Computed values

[DFT-r2SCAN] ZrPtGe [Pnma]: rigidity modulus = 88.5 GPa, Young's modulus of elasticity = 228 GPa
[DFT-r2SCAN] WCr6Pt [Pm-3], no spin: rigidity modulus = 100 GPa, Young's modulus of elasticity = 267 GPa
[DFT-r2SCAN] VRe2Al [Fm-3m]: rigidity modulus = 116 GPa, Young's modulus of elasticity = 305 GPa
[DFT-PBE] Ba2AlSbO6 [Fm-3m]: rigidity modulus = 89 GPa, Young's modulus of elasticity = 222 GPa
[DFT-r2SCAN] Gd2Al3Si [R-3m]: rigidity modulus = 71 GPa, Young's modulus of elasticity = 168 GPa
[DFT-PBE] CrMo2O6 [P21/c]: rigidity modulus = 113 GPa, Young's modulus of elasticity = 289 GPa
[DFT-r2SCAN] Gd2Cu2Cd [P4/mbm]: rigidity modulus = 28 GPa, Young's modulus of elasticity = 75 GPa
[DFT-r2SCAN] ScNi [Cmcm]: rigidity modulus = 30 GPa, Young's modulus of elasticity = 82 GPa
[DFT-PBE] SmNi2Ge2 [P4/nmm]: rigidity modulus = 51 GPa, Young's modulus of elasticity = 134 GPa
[r2SCAN+rVV10] KGeBr3 [Cmcm]: rigidity modulus = 13 GPa, Young's modulus of elasticity = 33 GPa
[r2SCAN+rVV10] NaTlAg2F6 [P21/c]: rigidity modulus = 15 GPa, Young's modulus of elasticity = 41 GPa
[DFT-r2SCAN] Zr6FeAl2 [P-62m]: rigidity modulus = 52 GPa, Young's modulus of elasticity = 133 GPa
[DFT-r2SCAN] Be2B2O5 [I-42m]: rigidity modulus = 29 GPa, Young's modulus of elasticity = 81 GPa
[r2SCAN+rVV10] TlAuS2 [C2/c]: rigidity modulus = 8 GPa, Young's modulus of elasticity = 23 GPa
[r2SCAN+rVV10] K2TcI6 [I4/m]: rigidity modulus = 6 GPa, Young's modulus of elasticity = 16 GPa
[DFT-r2SCAN] LuY4Ag2Au3 [R-3m]: rigidity modulus = 31 GPa, Young's modulus of elasticity = 83 GPa